Q: What does r²SCAN give for the (11$\bar{2}$0) facet of FeLa$_2$O$_6$Sn [R$\bar{3}$, rhombohedral] (8.7 Å thick film) (remark: not the ground state)?
A: The magnetic moment is 0.5 μB/atom.

Q: What does PET-OMAD-S (machine-learned potential) give for Ba$_3$P$_2$S$_8$ [P$\bar{3}$m1, trigonal]?
A: The formation energy is -1.3 eV/atom.

Task: estimate the r2SCANh result for Be2SbN3 [Cmc21].
Answer: theoretical band gap 3.1 eV

Task: estimate the r2SCAN+SOC result for Br$_2$Cl$_4$Cs$_2$Te [I4/mmm, tetragonal].
Answer: hole mass (harmonic mean over directions) 1.689 m_e

Q: What does HSE06 give for chalcopyrite AgAlS2 [I-42d]?
A: The lattice constant a is 5.741 Å and the lattice constant c is 10.39 Å.
Measurements on AgAlS2 (I-42d) find a = 5.707, c = 10.28 Å (chalcopyrite, 298 K).

Task: estimate the HISS+SOC result for the (010) facet of Mo$_3$Nb$_2$Ti [Amm2, orthorhombic] (9.1 Å thick film).
Answer: theoretical band gap 0.0 eV

Q: What does r²SCAN give for Au$_2$GeHgS$_4$ [Pmn2$_1$, orthorhombic]?
A: The lattice constant a is 7.829 Å, the lattice constant b is 7.145 Å, the lattice constant c is 6.748 Å, the density is 6.998 g/cm³, the mean distance to the nearest neighbour is 2.296 Å and the mean distance from Hg to its 6 nearest neighbours is 2.798 Å.

Task: estimate the SG4 result for ordered In$_{0.4}$Al$_{0.6}$P$_{0.6}$As$_{0.4}$ [Cm, monoclinic].
Answer: bulk modulus 74 GPa